First-principles data

At the DFT (PBEsol) level, wurtzite Si₀.₅Ge₀.₅ (P6₃mc) shows a Debye temperature from elastic constants of 452.3 K.
According to revPBE, Hf4ZnSn (C2/m) (-3% biaxial strain in the (001) plane) has a DOS near E_F (about ±0.2 eV) of 0.499 states/eV per atom, an energy relative to the unstrained structure of 17.73 meV atom⁻¹ and a mean in-plane stress σ_∥ (positive = tensile) of -4.139 GPa.
At the DFT (PBE) level, BiTiO3 (R3m) shows a DOS near E_F (about ±0.2 eV) of 0.590 states/eV per atom.
According to r2SCAN+D3(BJ), GeSiO4 (C2) (at 12 GPa) (remark: doubtful) has a harmonic mean of the directional hole effective masses of 3.076 m_e.